DFT results

* reaction Mo(CH2CHCH2)Cp(CO)2* → MoCp(CO)2* + CH2CHCH2* on Mo(110) precovered with 4.6 O per nm², A = 1.75 nm²: rev-vdW-DF2 dTS(Mo-C), breaking bond 3.13 Å, magnitude of the TS imaginary frequency with the slab atoms held fixed 92 1/cm, net adsorbate charge at the transition state from Bader analysis -2.44 e, E_ZPE(TS) − E_ZPE(IS) 0.00 eV